| Compound | Symmetry | Case | Method | Result |
|---|---|---|---|---|
| Fr2NaAsBr6 | Fm-3m, no. 225 | - | GAM | calculated band gap 2.49 eV |
| Li2TeS3 | P21/c | (001) surface, 11.5 Å film | LDA | electron affinity 4.63 eV |
| SrMgSi | Pnma | (100) surface, 7.7 Å film | r2SCAN | surface energy 1.06 J/m² |
| SrAgCuSi2 | I-4m2, no. 119 | substitutional platinum on the silver site (Pt_Ag), substitution level 1/5 | SevenNet-0 (machine-learned potential) | substitution energy -1.72 eV |
| Mg2ZrO4(010) slab | C2/m, no. 12 | 6.6 Å thin film | optB86b-vdW | ionization energy 5.42 eV |
| MgY3Ir3Zn2 | Amm2, no. 38 | - | HSE12s | calculated band gap 0.00 eV |
| Ir3Rh | P4/mmm, no. 123 | neutral vacancy on the iridium sublattice (V_Ir) (next to 12 Ir), 32-atom simulation cell, Ir-rich chemical potentials | SevenNet-0 (machine-learned potential) | formation energy 1.47 eV |
| AgCu3 | Imma | (001) surface, 14.7 Å film | HSE06 | calculated band gap 0.00 eV |